DFT results

DFT-HSE06 run on half-Heusler TiIrAs, P_As defect, 1 in every 16 substituted finished: calculated max. energy gap near EF = 1.584 eV, calculated E_LUMO − E_HOMO = 1.584 eV
HSE12s run on Hf3RhCo2Al3(10-10) (space group P-62m), thickness t = 11.9 Å finished: calculated Eg = 0.00 eV
DFT-PBEsol run on NiCu3Al (space group R3m) finished: unit-cell edge length a = 2.589 Å, lattice constant c = 30.50 Å, crystallographic density Dx = 7.777 g/cm^3, nearest-neighbor distance averaged over all atoms = 2.504 Å, minimum interatomic distance = 2.471 Å
DFT (LDA) run on Ti2Co3Al3 (space group P4mm), neutral V_Al defect (12-fold site), supercell size: 32 atoms finished: DOS near EF (about ±0.4 eV) = 0.715 states/eV per atom